Simulation summary

Li4 Mg1 N20 Zr15 (Pm) by r2SCAN, for the best-conducting or the mean polarisation => energy of the lowest plasmon for the best-conducting or the mean polarisation 1.90 eV
La4 N1 O3 (Pm-3m) by r2SCAN, for the best-conducting or the mean polarisation => energy of the lowest plasmon for the best-conducting or the mean polarisation 2.56 eV
Ta3As2 (I4/mmm) by r2SCAN+rVV10, for the best-conducting or the mean polarisation (remark: above a zero of ε1 at 1.02 eV that is too damped to count) => energy of the lowest plasmon for the best-conducting or the mean polarisation 21.45 eV
Nb3 S8 Ti1 (P2/m) by r2SCAN, for the best-conducting or the mean polarisation (remark: above a zero of ε1 at 2.56 eV that is too damped to count) => energy of the lowest plasmon for the best-conducting or the mean polarisation 21.63 eV
Mg8Ti3TaCO7N4 (P3m1) by r2SCAN, for the best-conducting or the mean polarisation => energy of the lowest plasmon for the best-conducting or the mean polarisation 1.83 eV
As1 Na1 (Immm) by r2SCAN, for the best-conducting or the mean polarisation => energy of the lowest plasmon for the best-conducting or the mean polarisation 4.73 eV
Ca13 Ir2 Zr2 (I4/mmm), wavelength: 633, thickness: 10 by r2SCAN, for the best-conducting or the mean polarisation (remark: above a zero of ε1 at 0.55 eV that is too damped to count) => energy of the lowest plasmon for the best-conducting or the mean polarisation 9.95 eV
Fe1 Mn3 Y2 (R-3m), wavelength: 633, thickness: 10 by r2SCAN, for the best-conducting or the mean polarisation (remark: above a zero of ε1 at 0.30 eV that is too damped to count) => energy of the lowest plasmon for the best-conducting or the mean polarisation 6.82 eV
C9 Si1 (Pnnm) by r2SCAN+rVV10, for the best-conducting or the mean polarisation => energy of the lowest plasmon for the best-conducting or the mean polarisation 0.97 eV
Al7 N33 Zn2 Zr21 (Cm), wavelength: 555, thickness: 200 by r2SCAN, for the best-conducting or the mean polarisation (remark: above a zero of ε1 at 1.83 eV that is too damped to count) => energy of the lowest plasmon for the best-conducting or the mean polarisation 15.72 eV
ZnSn3O6 (Ia-3) by r2SCAN, for the best-conducting or the mean polarisation => energy of the lowest plasmon for the best-conducting or the mean polarisation 1.58 eV
Li2 Pd1 Sn1 (F-43m) by r2SCAN+rVV10, for the best-conducting or the mean polarisation (remark: above a zero of ε1 at 2.82 eV that is too damped to count) => energy of the lowest plasmon for the best-conducting or the mean polarisation 13.15 eV